## AlMo2Ti3 (space group P4/mmm, No. 123)
hybrid DFT (HSE06) results
density of states within about 0.4 eV of the Fermi energy: 0.715 states/eV per atom

## Au2LaSi2 (space group Fmmm, No. 69)
DFT-LDA results
density of states within about 0.4 eV of the Fermi energy: 0.279 states/eV per atom

## PdNiTi4 (space group P4/mmm, No. 123)
r²SCAN+rVV10 results
density of states within about 0.4 eV of the Fermi energy: 0.755 states/eV per atom

## MgPd2O3 (space group C2/m), on the lattice of MgNi2O3
WC results
density of states within about 0.4 eV of the Fermi energy: 0.408 states/eV per atom

## AlGa5N4Sb2 (space group P3m1, No. 156)
DFT (PBEsol) results
remark: doubtful
density of states within about 0.4 eV of the Fermi energy: 0.227 states/eV per atom

## ordered PtSe1.2Te0.8 (space group P3m1, No. 156), under 1.5 GPa pressure
optB88-vdW results
density of states within about 0.4 eV of the Fermi energy: 0.328 states/eV per atom

## Zn2Au8ScHf (space group P-1, No. 2), under 1.5 GPa pressure
DFT (r2SCAN) results
density of states within about 0.4 eV of the Fermi energy: 0.324 states/eV per atom

## Nb2Ni4Al3Ge3 (space group I4/mmm), at 5 GPa
HISS results
density of states within about 0.4 eV of the Fermi energy: 0.185 states/eV per atom

## TiZr3SeTe7 (space group Pm)
DFT-LDA results
density of states within about 0.4 eV of the Fermi energy: 0.409 states/eV per atom

## Re3TiS5Te3 (space group P3m1, No. 156)
rVV10 results
density of states within about 0.4 eV of the Fermi energy: 0.852 states/eV per atom
Hill-averaged shear modulus GH: 13.26 GPa
Young's modulus (Voigt–Reuss–Hill average): 35.99 GPa
elastic tensor component C11: 70.98 GPa
elastic tensor component C12: 49.45 GPa
elastic tensor component C13: 22.98 GPa

## PtMn3 (space group P4mm, No. 99)
hybrid DFT (HSE06) results
remark: not the ground state
density of states within about 0.4 eV of the Fermi energy: 0.297 states/eV per atom
maximum local spin moment: 4.410 μ_B
measured: PtMn3 (phase not stated): ordered moment = 3 μB (for Mn, triangular structure, neutron diffraction)

## Cu2SrO3 (space group Cmmm, No. 65), under 15 GPa pressure
vdW-DF-C09 results
density of states within about 0.4 eV of the Fermi energy: 0.302 states/eV per atom

## Al4AgZnAu4Sr2 (space group C2/m, No. 12)
DFT (r2SCAN) results
density of states within about 0.4 eV of the Fermi energy: 0.302 states/eV per atom

## A15 Ti3Sb
HISS results
density of states within about 0.4 eV of the Fermi energy: 1.153 states/eV per atom
maximum zone-centre phonon frequency ω_max of the modelled cell: 359.0 cm^-1

## Hf2ZrTi3N6 (space group C2/m)
DFT-LDA results
density of states within about 0.4 eV of the Fermi energy: 0.394 states/eV per atom

## GaPt (space group Pm-3m, No. 221)
vdW-DF3-opt2 results
density of states within about 0.4 eV of the Fermi energy: 0.430 states/eV per atom

## Co3Fe6SiGe2 (space group C2/m, No. 12)
DFT-LDA results
density of states within about 0.4 eV of the Fermi energy: 1.178 states/eV per atom
spin polarization P close to the Fermi level: -54.28 %
maximum local spin moment: 2.193 μ_B

## Ge11C (space group P3m1, No. 156)
DFT (PBEsol) results
density of states within about 0.4 eV of the Fermi energy: 0.130 states/eV per atom
Hill-averaged shear modulus GH: 46.32 GPa
Young's modulus (Voigt–Reuss–Hill average): 115.2 GPa
elastic tensor component C11: 135.8 GPa
elastic tensor component C12: 51.94 GPa
elastic tensor component C13: 29.09 GPa

## Ca2Au2Ag2SiGe3 (space group C2)
DFT (r2SCAN) results
density of states within about 0.4 eV of the Fermi energy: 0.287 states/eV per atom
maximum zone-centre phonon frequency ω_max of the modelled cell: 370.1 cm^-1
enthalpy of mixing ΔH_mix from the I-4m2 end members CaAuAgGe2 and CaAuAgSi2: -1.222 meV atom⁻¹

## Al3Zr5HfN3 (space group Cm, No. 8), in the HfZr5Ga3N3 lattice
r²SCAN+rVV10+SOC results
density of states within about 0.4 eV of the Fermi energy: 0.361 states/eV per atom

## Sn4NiPd (space group P4/mmm, No. 123)
DFT (r2SCAN) results
density of states within about 0.4 eV of the Fermi energy: 0.374 states/eV per atom

## Ga3B4Sb7 (space group R3m)
TASK results
density of states within about 0.4 eV of the Fermi energy: 0.032 states/eV per atom

## Rh5WMo2 (space group Amm2, No. 38)
HISS+SOC results
density of states within about 0.4 eV of the Fermi energy: 0.469 states/eV per atom
enthalpy of mixing ΔH_mix from the Amm2 end members Mo3Rh5 and W3Rh5: -10.92 meV atom⁻¹

## Ti2Ba3S7 (space group I4/mmm, No. 139), under 0.5 GPa pressure
DFT (PBEsol) results
density of states within about 0.4 eV of the Fermi energy: 0.263 states/eV per atom